Computed values

Cu2CrTe4 (I-42m) by r2SCAN+rVV10 → exfoliation energy 27.7 meV/Å^2, exfoliation energy 126 meV/atom, monolayer density of states at the Fermi level 0.38 per eV per atom, single-layer work function Φ 5.09 eV, layer height h from lowest to highest nucleus 3.12 Å
NaBiGeS3 (P21/m) by r2SCAN+rVV10 → exfoliation energy 30.6 meV/Å^2, exfoliation energy 71 meV/atom, monolayer IP 5.30 eV
monoclinic IrBrF2 (C2/m, #12) by r2SCAN+rVV10 → exfoliation energy 14.7 meV/Å^2, exfoliation energy 52 meV/atom, monolayer IP 6.24 eV
rhombohedral Ge2O3 (R-3, #148) by r2SCAN+rVV10 → exfoliation energy 16.6 meV/Å^2, exfoliation energy 34 meV/atom, monolayer IP 6.29 eV, single-layer electron affinity 1.88 eV
U2O3Br4 (C2/m) by r2SCAN+rVV10 → exfoliation energy 11.3 meV/Å^2, exfoliation energy 39 meV/atom, monolayer IP 7.12 eV
Sr3HgBr8 (R-3m) by r2SCAN+rVV10 → exfoliation energy 10.3 meV/Å^2, exfoliation energy 58 meV/atom, monolayer IP 7.53 eV
monoclinic C4H10CoKN2O7 (P2/c, #13) by r2SCAN+U+rVV10 → exfoliation energy 31.0 meV/Å^2, exfoliation energy 40 meV/atom, monolayer IP 5.21 eV, single-layer electron affinity 1.33 eV, layer height h from lowest to highest nucleus 8.79 Å
rhombohedral nickel thiophosphate (R-3, #148) by r2SCAN+rVV10 → exfoliation energy 17.9 meV/Å^2, exfoliation energy 52 meV/atom, E_exf (lower-energy stacking) 18.3 meV/Å^2, monolayer IP 6.28 eV